Calculated properties

bare Rh(111) surface, surface Rh atom (bonded to 9 Rh, and to C of the adsorbate; 0.1 Å above the adsorbate-free surface's top heavy atom; one of 2 alike) beside reacted Cr(CO)6 (split into C4CrO4 (on Rh) and 2 × CO (on Rh)), θ = 1.01 nm⁻² by PBEsol ΔSCF on r2SCAN+rVV10 geometries (remark: its lab check passed, but had no case like this; other products may be lower) → EB(Rh 3d5/2) (EF = 0, calibrated to one experimental line) 306.84 eV, binding energy offset of the rhodium 3d5/2 photoemission peak from the substrate's own peak -0.38 eV